Calculated properties

GGA-PBEsol predicts that the band of the bend of OH bonded to Hf and Si (one mode per cell) at the reacting site before the step O-H* + O-HfI3* → (O)2HfI2* + HI (earlier: HfI4 binds at O-H and loses I as HI) on amorphous SiO₂ with 4.1 OH/nm² (slab model with a cell area of 1.5 nm²) (remark: such values missed their lab check in r2SCAN+rVV10; one small patch, and a learned potential made the glass) has a harmonic frequency of 1166 cm^-1.